Simulation summary

With DFT-r2SCAN, we obtain for Ag at the Mo(110)/TiN(111) coincidence interface with Ti-terminated TiN (0.98 nm² of interface per solute atom, surface cell ratio 14:13, relative rotation 0.8°, residual TiN strain 0.2% / -2.7%) (remark: not checked against measurements; an idealized interface, with no sites tried inside the TiN) a free-surface segregation energy, solute on the TiN fracture surface, referenced to a substitutional site in bulk molybdenum (negative if bound) of -2.12 eV.
Calculations on gaseous GaMe3(C2H4) (name: (ethylene)trimethylgallium) with ωB97X-D3(BJ) yield a vibrational zero-point energy of 4.384 eV.
With RPBE, we obtain for boron at the coincidence-lattice interface of molybdenum (110) with the nitrogen-terminated (0001) face of WC-type TaN (1.05 nm² of interface per solute atom, surface cell ratio 15:14, relative rotation 0.4°, residual TaN strain 1.4% / -0.7%) (remark: not checked against measurements; an idealized interface, with no sites tried inside the TaN) a solute trapping energy at the most stable trap site relative to an interstitial site in bulk Mo, negative if trapped of -1.81 eV.
Calculations on the reaction Hf(NEtMe)4 → HfC12H32N4(H)* (in which the surface's O-H bond parts, with what it took from the surface in brackets; Hf(NEtMe)4 = tetrakis(ethylmethylamido)hafnium) at a full inhibitor layer of aniline (bound by aniline + OH* → C6H6N* + H2O; 4.2 per nm²), less one molecule per cell, on amorphous HfO₂ with 6.7 OH per 100 Å² of surface (surface cell area 1.19 nm², p = 10 Pa) with transition-state theory on HSE06-D3(BJ)//r2SCAN+rVV10 (remark: not checked against measurements; one patch of a glass that a learned potential made; with estimated vibrations) yield a base-10 logarithm of the reverse rate coefficient in s⁻¹ at 250 °C of 10.4.